crystal; symmetry; functional; computed energy gap [eV]
Mg2Ge2As3P; C2; r2SCANh; 2.0
RbCuO2; Cmcm; r2SCANh; 2.5
ordered MgTe0.75S0.25; Pmm2; TASK; 3.7
lanthanum gallium oxide La3Ga5O12; Ia-3d; HSE06+D3; 4.9